First-principles data

1. orthorhombic SnMn2S4 (Cmmm): DFT (r2SCAN) effective mass of holes in the b direction 0.35 m0, hole effective mass along the c axis 1.3 m0, mh* along a 1.3 m0
2. trigonal MnZn4Te5 (P3m1): r2SCAN+rVV10 mh* (ab plane) 0.51 m0
3. orthorhombic CuLu2RbSeS3 (Cmcm): DFT (r2SCAN) mh* along a 0.37 m0, hole effective mass along the c axis 1.3 m0, effective mass of holes in the b direction 6.3 m0
4. Cu(NH3)2CO3 (P21/c): r2SCAN+rVV10 effective mass of holes in the b direction 7.0 m0
5. monoclinic MgTlCsBr4 (P2_1/m): r2SCAN+rVV10 hole effective mass at 7° from the normal to the bc plane 0.84 m0, hole mass 7° off the c-axis 1.5 m0, effective mass of holes in the b direction 4.2 m0
6. monoclinic InSbSe (Cm): r2SCAN+rVV10 effective hole mass along a direction tilted 6° from the normal to the a–b plane 0.23 m0, effective mass of holes in the b direction 0.81 m0, effective mass of holes at 6° to the a-axis 2.3 m0
7. monoclinic IrSb2 (P2_1/c): DFT (r2SCAN) mh* at 11° from [10−1] 0.18 m0, effective mass of holes in the b direction 0.34 m0, mh* at 12° from [101] 0.88 m0
8. orthorhombic Mn2O3F (Imma): r2SCAN+U hole effective mass along the c axis 1.7 m0, effective mass of holes in the b direction 2.3 m0, mh* along a 3.3 m0
9. orthorhombic Ti5CaO11 (Pnma): DFT (r2SCAN) hole effective mass along the c axis 2.2 m0
10. Sr2LuOsO6 (P21/c): DFT (r2SCAN) effective mass of holes in the b direction 2.0 m0, mh* along a 2.3 m0
11. monoclinic Rb4Mo5O15(SeO3)2·2H2O (C2): DFT (r2SCAN) hole effective mass along the c axis 9.2 m0
12. monoclinic VCs2Cl4F2 (C2/m): r2SCAN+U+rVV10 effective mass of holes in the b direction 11 m0, effective mass of holes at 4° to the a-axis 18 m0
13. MgCdI4 (R-3m): r2SCAN+rVV10 mh* (ab plane) 1.4 m0, hole effective mass along the c axis 20 m0
14. BaCoO2Br (Cmcm): r2SCAN+U hole effective mass along the c axis 2.8 m0, mh* along a 13 m0
15. monoclinic NpRbCl5 (C2/c): r2SCAN+rVV10 mh* along a 4.0 m0, effective mass of holes in the b direction 9.8 m0
16. tetragonal AlAgGeSe4 (I-4): r2SCAN+rVV10 mh* (ab plane) 1.2 m0, hole effective mass along the c axis 2.2 m0
17. Cs3KAs2O5 (Cm): DFT (r2SCAN) mh* at 2° from [10−1] 2.4 m0, mh* at 21° from [101] 3.9 m0, effective mass of holes in the b direction 5.9 m0
18. orthorhombic MgBaGeS4 (Fdd2): r2SCAN+rVV10 effective mass of holes in the b direction 1.6 m0, hole effective mass along the c axis 3.0 m0, mh* along a 3.0 m0
19. triclinic C15H12O2S (P-1): r2SCAN+rVV10 effective mass of holes at 6° to the a-axis 1.8 m0, mh* (8° from b*) 15 m0, mh* at 22° from [101] 24 m0
20. orthorhombic MgLaCsTe3 (Cmcm): r2SCAN+rVV10 mh* along a 0.39 m0, effective mass of holes in the b direction 2.4 m0, hole effective mass along the c axis 14 m0
21. monoclinic MnAt2O6 (P2_1): r2SCAN+U hole effective mass along the c axis 1.3 m0, effective mass of holes in the b direction 3.3 m0, mh* along a 5.7 m0
22. triclinic C9H6N6 (P-1): r2SCAN+rVV10 mh* (11° from b*) 0.99 m0, mh* at 21° from [101] 2.5 m0, mh* at 7° from [10−1] 5.6 m0
23. orthorhombic UCuFrTe3 (Cmcm): r2SCAN+rVV10 hole effective mass along the c axis 1.2 m0, mh* along a 18 m0, effective mass of holes in the b direction 47 m0
24. orthorhombic C7H14Cl2O3 (Pmn2_1): r2SCAN+rVV10 hole effective mass along the c axis 0.70 m0
25. tetragonal BiAcOSe2 (P4/nmm): r2SCAN+rVV10 mh* (ab plane) 1.0 m0, hole effective mass along the c axis 20 m0
26. O'3-sodium manganese(III) oxide: r2SCAN+U effective mass of holes at 2° to the a-axis 1.9 m0, effective mass of holes in the b direction 2.8 m0, effective hole mass along a direction tilted 2° from the normal to the a–b plane 29 m0
27. monoclinic MgAlO5As (C2/c): DFT (r2SCAN) mh* normal to the bc plane 1.6 m0, hole effective mass along the c axis 9.4 m0, effective mass of holes in the b direction 45 m0
28. monoclinic potassium gallium sulfate (C2/m): DFT (r2SCAN) effective mass of holes in the b direction 1.8 m0, mh* at 2° from [10−1] 3.5 m0, effective mass of holes in the [101] direction 16 m0
29. triclinic C17H12BrNO (P-1): r2SCAN+rVV10 mh* at 15° from [11−1] 2.9 m0, mh* at 23° from [111] 4.9 m0, hole effective mass at 27° from the normal to the bc plane 7.0 m0
30. orthorhombic AgCsH2Cl4 (I222): r2SCAN+rVV10 mh* along a 6.3 m0, effective mass of holes in the b direction 9.0 m0, hole effective mass along the c axis 12 m0
31. monoclinic Li3ScB2O6 (P2_1/c): DFT (r2SCAN) effective mass of holes at 15° to the a-axis 2.1 m0, effective hole mass along a direction tilted 15° from the normal to the a–b plane 5.7 m0, effective mass of holes in the b direction 7.0 m0
32. double perovskite NbLaCa2O6: DFT (r2SCAN) effective hole mass along a direction tilted 10° from the normal to the a–b plane 2.0 m0, effective mass of holes in the b direction 6.5 m0, effective mass of holes at 10° to the a-axis 8.3 m0